First-principles data

A (10-11) film of MgPd<sub>6</sub>Ga<sub>8</sub> (slab thickness of about 12 Å, surface indexed in the ordered cell) was studied in HSE06, where its mean density of states in a window of roughly ±0.2 eV centred on E<sub>F</sub> equals 0.238 states/eV per atom.

Within HSE06, the BaCu<sub>2</sub>GaS<sub>4</sub>(100) surface (I-42m, #121) (15.8 Å slab) (remark: doubtful: the cell's symmetry or starting geometry may have kept it from a lower structure) is found to have a mean density of states in a window of roughly ±0.2 eV centred on E<sub>F</sub> of 0.443 states/eV per atom.

Within r2SCAN, the (100) surface of Pt2AgGa2 (P4/mbm) (3.7 Å film) is found to have a mean density of states in a window of roughly ±0.2 eV centred on E<sub>F</sub> of 0.452 states/eV per atom.

Within LDA, the (101) surface of Cu2PS4 (I-42m) (13.8 Å film) is found to have a mean density of states in a window of roughly ±0.2 eV centred on E<sub>F</sub> of 0.891 states/eV per atom.

The (101) surface of SrCoZnP (P4/nmm) (7.0 Å film) was studied in PBEsol, where its mean density of states in a window of roughly ±0.2 eV centred on E<sub>F</sub> equals 0.549 states/eV per atom and its maximum site-projected spin moment equals 0.000 Bohr magnetons.

The (10-10) surface of CaBi (P63/mmc) (8.4 Å film) was studied in SG4 (remark: doubtful), where its mean density of states in a window of roughly ±0.2 eV centred on E<sub>F</sub> equals 0.349 states/eV per atom.

Within MS-PBEl, MnAuAg (I4mm) is found to have a mean density of states in a window of roughly ±0.2 eV centred on E<sub>F</sub> of 0.351 states/eV per atom, a mean Fermi velocity ⟨v<sub>F</sub>⟩ of 7.818 10⁵ m/s, a spin polarisation near the Fermi level of -19.82 % and a maximum site-projected spin moment of 4.098 Bohr magnetons.

the La<sub>2</sub>RhSn<sub>4</sub>(110) surface (Amm2, #38) (8.1 Å slab) was studied in r2SCAN+rVV10, where its mean density of states in a window of roughly ±0.2 eV centred on E<sub>F</sub> equals 0.641 states/eV per atom.